Computed values

We ran PBEsol on the band of the bend of OH bonded to Hf and Si (one mode per cell) at the reacting site before the step O-HfCl3* + H2O → O-HfCl2(OH)* + HCl (earlier: HfCl4 binds at O-H and loses Cl as HCl) on low-cristobalite SiO2(101) (single-silanol coverage: 4.9 nm⁻²) (1.6 nm² surface cell) (remark: such values missed their lab check in r2SCAN+rVV10) and found that its ω_harm is 1152 1/cm.